Calculations on the (010) surface of Ta2O5 (Pmmn) (13.0 Å film) with MACE-MPA-0 (machine-learned potential) yield a surface energy of 0.69 J/m^2.